Simulation summary

The (121) surface of Ga2Te5 (I4/m) was studied in r2SCAN+rVV10, where its surface energy equals 0.38 J/m².
Within DFT (r2SCAN), the (1 1 0) surface of titanium chromium oxide Ti3Cr3O (Fd-3m) (ISPIN = 1) is found to have a surface energy of 2.66 J/m².
Within r2SCAN+rVV10, the (110) surface of Sr2CaWO6 (P21/c) is found to have a surface energy of 1.30 J/m².
The (0 1 0) surface of Sr6Ge2OS (P2_1/c) was studied in DFT (r2SCAN), where its surface energy equals 0.54 J/m².
The (1 0 0) surface of magnesium rhenium nitride MgRe2N4 (Pbcn) was studied in DFT (r2SCAN), where its surface energy equals 1.58 J/m².
The (3 1 2) surface of zirconium germanide Zr5Ge2 (C2/c) was studied in DFT (r2SCAN) (remark: perhaps lowered by a distortion), where its surface energy equals 1.71 J/m².
The (1 1 1) surface of A15 AuZr3 was studied in DFT (r2SCAN), where its surface energy equals 1.86 J/m².
Within DFT (r2SCAN), the (1 1 2) surface of calcium nickel germanide CaNiGe3 (I4mm) (ISPIN = 1) is found to have a surface energy of 0.87 J/m².
Within r2SCAN+rVV10, the (001) surface of In31Bi29O (Cm) is found to have a surface energy of 0.32 J/m².
Within r2SCAN+rVV10, the (2 2 -1) surface of Ba4P2S (Cc) (remark: perhaps lowered by a distortion) is found to have a surface energy of 0.68 J/m².
Within DFT (r2SCAN), the (1 0 0) surface of WTa6PdLa8O32 (P1) is found to have a surface energy of 1.07 J/m².
Within DFT (r2SCAN), the (103) surface of YNiP2 (I-4m2) (no spin) is found to have a surface energy of 1.28 J/m².
Within DFT (r2SCAN), the (109) surface of Ni2Pd4Pt3 (I4/mmm) is found to have a surface energy of 1.66 J/m².
Within DFT (r2SCAN), the (1 1 0) surface of fluorite HfO2 (remark: perhaps lowered by a distortion) is found to have a surface energy of 1.38 J/m².
Within DFT (r2SCAN), the (011) surface of ScTiCo2Si2 (P21/c) is found to have a surface energy of 1.83 J/m².
The (111) surface of ScHfZrAl (Pmmm) was studied in DFT (r2SCAN), where its surface energy equals 1.66 J/m².
The (1 0 -1) surface of SnMgLiNaSe4 (P2_1) was studied in r2SCAN+rVV10, where its surface energy equals 0.40 J/m².
The (0 1 5) surface of intermetallic Lu2RuAl (Amm2) was studied in DFT (r2SCAN), where its surface energy equals 1.33 J/m².
The (3 1 1) surface of TaIrSrBaO6 (F-43m) was studied in DFT (r2SCAN) (remark: may be polar), where its surface energy equals 1.61 J/m².
Within DFT (r2SCAN), the (0 1 0) surface of ordered PdGe0.5Si0.5 (Pmc2_1) is found to have a surface energy of 1.25 J/m².
Within DFT (r2SCAN), the (1 0 0) surface of potassium bismuth telluride KBiTe2 (Fd-3m) is found to have a surface energy of 0.18 J/m².
The (10-13) surface of lutetium zirconium nitride Lu2ZrN2 (P-3m1) was studied in r2SCAN+rVV10, where its surface energy equals 1.66 J/m².
The (101) surface of Tl2ThTe3 (Pnma) was studied in r2SCAN+rVV10, where its surface energy equals 0.26 J/m².
The (2 1 1) surface of pyrochlore Rh2Tl2O7 was studied in DFT (r2SCAN), where its surface energy equals 1.40 J/m².